compound, space group, case, method, remark, result
trigonal ZrNb₂Si₂C₅, No. 156, -, PBEsol, -, volume 12.9 Å³ per atom
trigonal ZrV₅O₃, No. 157, -, r2SCAN, -, ΔEf -1.35 eV atom⁻¹
rhombohedral InGa₃PSb₃, No. 160, -, rev-vdW-DF2, -, calculated bandgap energy 0.00 eV
tetragonal AuCu₂SiS₄, No. 121, -, HSEsol+SOC, -, DOS within ~0.2 eV of EF 0.488 states/eV per atom
rhombohedral HfZrAsP, No. 160, -, PET-OMat-S (machine-learned potential), -, elastic constant C44 106.6 GPa; VRH Poisson's ratio 0.260; longitudinal sound speed in the polycrystalline material 5.301 km/s; polycrystalline transverse sound velocity 3.019 km/s; Debye temperature from elastic wave velocities 373.2 K
cubic MgTiRhIn, No. 216, lattice parameters set to MgTiRhAl values, GW (G0W0@r2SCAN), -, calculated lowest direct band-gap energy E_dir 1.590 eV
Ga2Al2N3Sb, Cmm2, -, PBEsol, -, volume 14.5 Å³ per atom
cubic ZrFe₄Au, No. 216, (001) plane strained biaxially by -0.5%, EAM (force field), -, volume 13.4 Å³ per atom
rhombohedral InGa₂AlSb₄, No. 160, -, rev-vdW-DF2, doubtful: it includes the strain energy of another functional's geometry, ΔEf -0.10 eV atom⁻¹
Y3Au2Ga, P4/mmm, -, HSE06, -, K0 80 GPa
fluorite-type SrCl₂, No. 225, -1.6% uniaxial strain parallel to [110], rVV10, without LO-TO splitting, highest Γ-point phonon frequency 188 cm⁻¹
hexagonal Ca₂AgCuP₂, No. 187, -, HSE06, -, calculated lowest direct band-gap energy E_dir 1.189 eV; polycrystalline shear modulus in the Voigt-Reuss-Hill approximation 43.41 GPa; Young's modulus (Voigt–Reuss–Hill average) 107.8 GPa; elastic constant C11 164.1 GPa; elastic constant C12 62.65 GPa; elastic constant C13 30.29 GPa
monoclinic Mg₂Bi₂AsP, No. 5, -, r2SCAN, -, me* 0.17 mₑ
monoclinic CsCl₂, No. 12, lattice parameters set to CsBr₂ values, LDA, -, calculated lowest direct band-gap energy E_dir 2.523 eV
monoclinic Ag₃CuIn₂, No. 6, -, HSE06, -, minimum optical phonon frequency ω_min at the Γ point (imaginary modes negative) 56.30 cm⁻¹
monoclinic RbTlPdF₃Br, No. 6, (001) plane strained biaxially by +1%, r2SCAN, -, unit cell dimension a 6.465 Å; b-axis length 3.892 Å; lattice constant c 6.483 Å; density 5.585 g/cm3; mean NN distance 2.286 Å; minimum first-shell distance around Rb 2.815 Å